DFT results

| formula | symmetry | system | functional | volume [Å³/atom] |
|---|---|---|---|---|
| Fe3CoPt4Ni4 | Pmm2 | +2% uniaxial strain along [100] | PET-OMat-S (machine-learned potential) | 12.9 |
| tetragonal TlAuBi₂ | P4/mmm, #123 | - | SCAN | 26.9 |